Calculated properties

With r2SCAN on HSE06 geometries, we obtain for the Zr–Sr complex (Zr_Hf–Sr_Hf) in m-HfO2 (charge -1, spin 1/2, about C1 symmetry, nucleus: Hf with 7 O at 2.02 to 2.42 Å, 2.03 Å from the atom with the most spin) (remark: the isotropic part lacks core polarization) an isotropic hyperfine coupling constant of ¹⁷⁷Hf of -21.4 MHz and a ¹⁷⁷Hf dipolar HFC A_dip (A∥ = A_iso + 2A_dip) of -0.81 MHz.
With r2SCAN on r2SCAN+rVV10 geometries, we obtain for a C atom (in C2H3O2; bonded to 2 O and C) of reacted acetic acid (split into C2H3O2 (on Si) and H (on N)) on bare β-Si3N4(10-10) (coverage 0.76 per nm²) (remark: other products may be lower; less sure, as electrons probably drifted into a level that the hole pulls down) a Q_Bader of C (final state, incl. core-hole charge) of 0.37 e and an increase in the adsorbate's Bader electron population with the core hole (an overestimate of the charge transfer) of 0.85.
Calculations on the gas-phase dissociative electron attachment e⁻ + YH(OEt)2 → Y(OEt)2⁻ + H with CCSD(T)//ωB97X-D3(BJ) (remark: not checked against measurements) yield a thermochemical threshold at 0 K of 1.97 eV.
With harmonic transition-state theory on optB88-vdW//rev-vdW-DF2, we obtain for the reaction Ir(MeCp)(chd)* + H* → Ir(chd)* + MeCpH* on Ir(100) (MeCpH: 1-methylcyclopentadiene, chd: 1,3-cyclohexadiene) (remark: the same calculation in rev-vdW-DF2 missed its lab check on barriers; the saddle is only one stage's, and another may be higher; the barrier may be far too high, as the path may not begin at the reactant's lowest pose; DFT didn't follow the whole path) a log10 of the reverse rate coefficient in s⁻¹ per surface site at 300 °C, for unit coverages of the reacting species of -1.2.
Calculations on a Ga atom (bonded to 4 O at 1.81 to 1.90 Å) in amorphous Ga-Zn-O with Ga:Zn = 1:2 (defect-free, quenched sample 7) with r2SCAN with semicore states (remark: such values missed their lab check; a learned potential made the glass) yield a ⁷¹Ga quadrupole coupling C_Q (eQV_zz/h) of -18.4 MHz.
Calculations on the band of the symmetric C-H stretch of CH2 bonded to C and Zn (one mode per cell) at the reacting site after the step O-SiMe3* + ZnEt2 → O-ZnEt* + SiMe3Et (earlier: SiMe3(NMe2) binds at O-H and loses NMe2 as HNMe2) on hydroxylated alpha-Al2O3 (0001) carrying 15.3 × 10¹⁴ bridging OH/cm² (1.4 nm² cell) with rev-vdW-DF2 (remark: not checked against measurements; the product may have lower forms) yield an out-of-plane IR intensity per cell of 4.5 km/mol.
With DD-PBE0 on HSE06 geometries, we obtain for Fe on Si's site in zinc-blende SiGe (F-43m) (an ordered alloy, charge -2, spin 2, about Td symmetry, nucleus: Ge with 4 Si at 2.40 Å, 9.09 Å from the atom with the most spin, mean of 12 alike) an integrated spin magnetization in the atom's Voronoi volume of -0.002 electrons.
Calculations on an O atom (bonded to 2 In and 2 Ga; 3.36 Å from the defect) at interstitial H (charge +1; as a hydroxyl; nearest metals Ga at 2.4 Å, In at 2.6 Å, In at 2.7 Å, In at 2.9 Å and Ga at 3.1 Å) in amorphous In-Ga oxide (In:Ga = 1:2) with r²SCAN (remark: such values missed their lab check; a learned potential made the glass) yield a C_Q (e²qQ/h) of ¹⁷O of 4.99 MHz and an asymmetry η_Q of the quadrupole coupling tensor of 0.28.